Computed values

Formula & Symmetry & System & Theory & Remark & Result \\
\hline
the reaction SiBr2Cl2* → SiBr2Cl* + Cl* on Si-terminated tetragonal MoSi2(112) & - & - & harmonic transition-state theory on optB88-vdW//rev-vdW-DF2 & the same calculation in rev-vdW-DF2 missed its lab check on barriers & log10(k$_{f}$/s⁻¹) at 200 °C 6.5; log10(k$_{f}$/s⁻¹) at 300 °C 7.8; log10(k$_{f}$/s⁻¹) at 400 °C 8.6; log10 of the reverse rate constant in s⁻¹ at 300 °C, per site at unit coverages -5.8; log10 γ at 300 °C, γ = reaction probability per gas-surface collision -4.3 \\
interstitial H in a non-crystalline In-Sn-Zn mixed oxide (In:Sn:Zn = 3:1:2 by moles of metal) & - & 145-atom sample no. 1 & HSE06 (relaxed in HSE06) & a learned potential made the glass; not checked against measurements; the RPA puts such levels lower in energy & E$_{c}$ − E(+1/-1) between the ground-state sites of the two charge states (q = -1: hydride only) -1.21 eV; E$_{C}$ − ε(+1/-1) with each charge state at its lowest-energy site -0.62 eV \\
copper dialuminide & #140 & W-on-Cu substitution & r2SCAN meta-GGA & not checked against measurements & defect formation energy of dissolved W, chemical potentials fixed by bulk W and bulk Cu 1.90 eV \\
amorphous HfO2 with 6.7 OH per nm² & - & reaction O-H* + Hf(MeCp)2Me2 → O-Hf(MeCp)Me2* + MeCpH (Hf(MeCp)2Me2 = dimethylbis(methylcyclopentadienyl)hafnium), 1.19 nm² cell & optB88-vdW//r2SCAN+rVV10 & not checked against measurements; one patch of a glass that a learned potential made & ΔE$_{rxn}$ (separated reactants → adsorbed products) -1.45 eV; reaction energy between isolated reactants and isolated products -0.55 eV; product desorption energy 0.90 eV \\